DFT (PBEsol) predicts that KLiTa2O6 in Fm-3m, #225 (remark: doubtful: the cell and its end members may not have kept one structure) has a formation energy referenced to the Pm-3m phases of KTaO3 and LiTaO3 of 3.352 meV atom⁻¹.